Simulation summary

an O vacancy with added 2 H near the interface of amorphous HfO2 on amorphous SiO2, 2.7 Å into the amorphous HfO2 from interface 1 by HISS (remark: one site in one model; not checked against measurements) => E_bind(2 H) referenced to free atoms, positive for binding, q = +1 for both initial and final states 4.22 eV, E_bind(2 H) referenced to free atoms, positive for binding, q = 0 for both initial and final states 5.96 eV, passivation energy gain relative to 2 free H atoms (positive = bound), for the Fermi level at EC in a-HfO₂ 7.58 eV
an O vacancy with added 2 H near the interface of HfO2/SiO2 on Si(001) (model 2), 0.0 Å into the Si from interface 1, the upper (001) face of Si against SiO2 by HSE06 (remark: one site in one model; not checked against measurements) => E_bind(2 H) referenced to free atoms, positive for binding, q = 0 for both initial and final states 4.74 eV, binding energy relative to 2 free H atoms (positive if bound), Fermi level at the VBM of Si 4.74 eV, Eb(2 H), free-atom reference, positive if bound, EF = E_VBM + Eg/2 of Si 4.74 eV, energy released on binding 2 free H atoms, EF = E_CBM of Si 4.74 eV
V_O + 2H defect close to the orthorhombic Hf₀.₅Zr₀.₅O₂(100)/amorphous SiO₂ interface, located 1.8 Å inside the orthorhombic Hf₀.₅Zr₀.₅O₂ layer from interface 1 by HSE06 (remark: one site in one model; the defect moves or rebonds away from this site; the passivant doesn't stay bonded at the defect; not checked against measurements) => binding energy (positive if bound) relative to 2 free H atoms (Fermi level at the VBM of orthorhombic Hf0.5Zr0.5O2) 10.27 eV, binding energy (positive if bound) relative to 2 free H atoms (Fermi level at mid-gap of orthorhombic Hf0.5Zr0.5O2) 4.70 eV